First-principles data

Q: What does DD-PBE0 on HSE06 geometries give for the phosphorus vacancy in zinc-blende indium phosphide (F-43m, no. 216) (q = 0, S = 1/2, near-D2d symmetry) (remark: this charge is never the stable one; a mean over unlike nuclei or directions)?
A: The spin population summed over all In atoms is 0.58 electrons and the spin population summed over all P atoms is 0.42 electrons.

Q: What does DFT-HSE06 give for a substitutional fluorine impurity at the oxygen site complexed with the oxygen vacancy in alpha-alumina (R-3c, no. 167) (charge 0, spin 1/2, about C1 symmetry, nucleus: Al with 5 O at 1.88 to 2.01 Å, 2.71 Å from the atom with the most spin) (remark: the isotropic part lacks core polarization)?
A: The ²⁷Al isotropic hyperfine coupling constant is 476 MHz and the ²⁷Al dipolar hyperfine coupling b (A$_{∥}$ = a$_{iso}$ + 2b) is 18.2 MHz.

Q: What does DFT-r2SCAN give for the recoil ejection of GeH2 from the surface of Si0.5Ge0.5(100)-(2×1), with one H on each dimer atom, then modified (added HCl: 4.9 per nm²) (kick along the outward normal to the group GeH2 as a whole, which has 1 Ge-Si and 1 Ge-Ge bonds to the surface and whose Ge lies 3.36 Å below the highest atom, 1.22 nm² cell at 0 K) (remark: Bader's method divides the host's own bonds unreliably)?
A: The QTAIM charge of the kicked Ge atom prior to the kick is 0.47 e, the mean partial charge from Bader analysis on the germanium attached to it before momentum transfer is 0.00 e and the mean partial charge from Bader analysis on the silicon attached to it before momentum transfer is 0.09 e.

Task: estimate the r2SCAN+rVV10 result for the reaction HfCp(NMe2)3 → Hf(C5H5)(NMe2)2* + NMe2* (HfCp(NMe2)3 = (cyclopentadienyl)tris(dimethylamido)hafnium) on pristine Ru(0001) (1.01 nm² supercell) (remark: this method missed its lab check on barriers; crowded by its periodic images).
Answer: activation barrier from the adsorbed state 0.97 eV and TS energy relative to separated reactants -2.49 eV

Q: What does HSE06 on r2SCAN+rVV10 geometries give for tetragonal P42/nmc HfO$_{2}$ containing 6.25 Y atoms per 100 cation sites and 1.56 compensating vacancies per 100 O sites (dopants successively filling adjacent cation sheets normal to the polar phase's [010] direction) (unstrained Hf$_{30}$Y$_{2}$O$_{63}$ supercell) (remark: the same calculation in r2SCAN+rVV10 missed its lab check; the tetragonal cell is distorted, and is tetragonal only on average)?
A: The relative energy (polar Pca2_1 phase = 0) is 41.8 meV per formula unit.

Task: estimate the r2SCAN+rVV10 result for RuCp2 adsorbed on chlorinated monoclinic HfO2(-111), with 2.3 terminal Cl and 6.9 bridging Cl per nm² (undissociated, 0.76 molecules/nm²).
Answer: adsorbate net charge from Bader analysis 0.02 e and vacuum energy level shift on adsorption -0.13 eV

Q: What does scalar-relativistic r2SCAN give for an isolated system of one neutral sodium atom and one neutral titanium atom (positive sign corresponds to δ+ on Ti, lowest electronic state obtained)?
A: The net electric dipole at a pair distance of 0.125 Å is -0.77 D, the net electric dipole at a pair distance of 0.15 Å is -0.44 D, the net electric dipole at a pair distance of 0.2 Å is -3.35 D, the net electric dipole at a pair distance of 0.25 Å is -3.75 D, the net electric dipole at a pair distance of 0.3 Å is 3.74 D and the net electric dipole at a pair distance of 0.35 Å is 4.05 D.

Q: What does harmonic transition-state theory on RPBE//rev-vdW-DF2 give for the splitting of surface-bound RuH into adsorbed ruthenium and hydrogen atoms on Al-terminated RuAl(100)?
A: The log10(k$_{f}$/s⁻¹) at 200 °C is 4.6, the log10(k$_{f}$/s⁻¹) at 300 °C is 6.0, the log10(k$_{f}$/s⁻¹) at 400 °C is 7.0 and the log10 of the reverse rate constant in s⁻¹ at 300 °C, per site at unit coverages is 7.8.

Task: estimate the PBE0-D3(BJ)/SMD//B3LYP-D4 result for the aqueous cleavage of the Si-O bond of Si(CH(CH3)2)(OH)2-OSiH3 (a cluster model of a low-k film or a silane's monolayer) by acid hydrolysis with H3O⁺ (with 3 extra explicit water molecules and 1 M etchant, via an associative route) (remark: this method missed its lab check; the change with temperature is unreliable; probably too high, as the hydronium must stay beside the bond).
Answer: log10(k$_{Eyring}$/s⁻¹) per bond at 80 °C with 1 mol/L etchant -3.1 and log10(k$_{Eyring}$/s⁻¹) per bond at 160 °C with 1 mol/L etchant -2.0

Task: estimate the rev-vdW-DF2 result for the (331) surface of PtAl2 (Fm-3m) (outer planes as cut: Pt/Al/Al/Pt at depths of 0.0/0.3/1.0/1.4 Å) (remark: not checked against measurements).
Answer: E$_{vac}$ − E$_{F}$ 4.59 eV

Q: What does a mean-field microkinetic model on RPBE//rev-vdW-DF2 (worse than guessing on published processes) give for two-step thermal ALD of RhAl by exposure of Al/Rh-terminated RhAl(110) to the [Rh(acac)3] precursor and then the Al(C$_{2}$H$_{5}$)$_{3}$ co-reactant (doses: 10 Pa for 2 s then 100 Pa for 10 s, with 5 s purges, acac: acetylacetonate) (remark: this model missed its lab check; the model has no sink for the precursor's carbon, so any that stays limits growth; no growth of RhAl, with solid C favoured; that may be false, as this functional puts deposition too far uphill; not yet steady)?
A: The net Al atom uptake per ALD cycle at 400 °C is 0.00 atoms/nm² and the net Rh atom uptake per ALD cycle at 400 °C is 0.00 atoms/nm².

Q: What does transition-state theory on rev-vdW-DF2//r2SCAN+rVV10 give for (cyclopentadienyl)tris(dimethylamido)hafnium adsorbed on a full inhibitor layer of trimethoxy(propyl)silane (bound by Si(nPr)(OMe)3 + H* → SiC5H13O2* + CH4O; 2.8 per nm²), less one molecule per cell, on amorphous SiO$_{2}$ with 4.1×10¹⁴ OH/cm² (1.45 nm² surface unit cell, gas-phase pressure of 10 Pa) (remark: not checked against measurements; one patch of a glass that a learned potential made; the adsorbed precursor has a lower state, perhaps behind a barrier; the slab has a lower form; with estimated vibrations)?
A: The log10 of the fractional coverage of physisorbed or chemisorbed intact molecules in equilibrium with the gas at 250 °C, not counting reactions is -7.9.

Q: What does harmonic transition-state theory on rev-vdW-DF2 give for dissociation of adsorbed CF$_{2}$C(O)CHC(CF$_{3}$)O into CF$_{3}$CCHC(CF$_{2}$)O* and O* on Al-terminated θ-CuAl$_{2}$(001) (remark: this method missed its lab check on barriers; further bonds break past the saddle)?
A: The log10(k$_{f}$/s⁻¹) at 200 °C is 10.4, the log10(k$_{f}$/s⁻¹) at 300 °C is 10.9, the log10(k$_{f}$/s⁻¹) at 400 °C is 11.2 and the log10 of the reverse rate constant in s⁻¹ at 300 °C, per site at unit coverages is -2.7.

Task: estimate the DFT-r2SCAN result for the Σ51 (117)[1-10] symmetric tilt grain boundary in rock-salt TiC (remark: not checked against measurements).
Answer: γ$_{GB}$ 2.018 J/m² and interfacial excess volume per unit area 0.49 Å

Q: What does HISS give for V_O defect in the interface region of a-Al$_{2}$O$_{3}$ on a-SiO$_{2}$ (site in the amorphous Al$_{2}$O$_{3}$ film, 2.6 Å off interface 1, CN = 3 (Al)) (remark: one site in one model; a nearby site is lower; a lower state of another sort isn't counted; not converged with the cell's size; a lower structure may be missing; the same calculation in HSE06 missed its lab check)?
A: The ε(+2/+1) − E$_{VBM}$, a-Al$_{2}$O$_{3}$ is 3.51 eV.

Task: estimate the harmonic transition-state theory on rev-vdW-DF2 result for AlClF* → AlF* + Cl* on the Al-terminated Al$_{3}$Ta(110) surface (remark: this method missed its lab check on barriers).
Answer: log10(k$_{f}$/s⁻¹) at 200 °C 4.8, log10(k$_{f}$/s⁻¹) at 300 °C 6.1, log10(k$_{f}$/s⁻¹) at 400 °C 7.0 and log10 of the reverse rate constant in s⁻¹ at 300 °C, per site at unit coverages 10.4